Calculated properties

compound  system  theory  remark  result
silicon (100) surface in the 2×1 reconstruction with one hydrogen atom at each end of every dimer  etch step (*Si)2(*SiH)SiH + I(g) → (*Si)2(*SiH)Si• + HI(g) (I• taking H), 1.18 nm² surface cell  HSE06-D3(BJ)//r²SCAN+rVV10  its electronic state is in doubt; its k-points omit Γ, so the gap may be too wide; the saddle covers only part of the step  theoretical gap of the thin slab with its surface states (at the transition state) 0.55 eV
β-Si₃N₄(0001) with NH₂ and NH coverages of 6.0 and 6.0 nm⁻²  etch step (*N)2(*NH)Zr(NH2) + HF(g) → (*N)2(*NH)ZrF + NH3(g) (HF replacing NH2; Zr in place of the reacting Si atom; the site also has a dative bond to *NH), 1.50 nm² surface cell  HSE06-D3(BJ)//r²SCAN+rVV10  the saddle covers only a later part of the step; the saddle may be that of another motion  theoretical gap of the thin slab with its surface states (at the transition state) 4.19 eV
amorphous SiO₂ with 4.1 × 10¹⁴ F atoms/cm²  etch step (*O)SiF3 + COF2(g) → *OCOF + SiF4(g) (COF2 breaking the last Si-O back bond; once the site has reacted with 1 HF), reaction site: Si, initial bonds to F: 1.56, 1.57 and 1.57 Å, to O: 1.61 Å, bond broken: 1.61 Å, cell area: 1.45 nm²  HSE06-D3(BJ)//r²SCAN+rVV10  one edge is a state of the slab's back; one patch of a glass that a learned potential made; one site of one small amorphous model; the surface is metastable, as it has a lower form  theoretical gap of the thin slab with its surface states (before the step) 7.62 eV; highest occupied level of the slab (before the step, relative to vacuum) -9.85 eV; lowest unoccupied level of the slab (before the step, relative to vacuum) -2.23 eV; theoretical gap of the thin slab with its surface states (after the step, with any gaseous product gone) 7.57 eV; highest occupied level of the slab (after the step, with any gaseous product gone, relative to vacuum) -9.57 eV; lowest unoccupied level of the slab (after the step, with any gaseous product gone, relative to vacuum) -1.99 eV
germanium (100) surface in the 2×1 reconstruction with one bromine atom at each end of every dimer  etch step (*Ge)2GeBr2 + HBr(g) → (*Ge)GeBr3 + *GeH (HBr breaking the Ge-Ge back bond; once the site has reacted with 1 Br2), 1.28 nm² surface cell  HSE06-D3(BJ)//r²SCAN+rVV10  includes the strain of a crowded layer; its k-points omit Γ, so the gap may be too wide; one ligand starts as a bridge to another atom; other bonds change too  theoretical gap of the thin slab with its surface states (at the transition state) 1.30 eV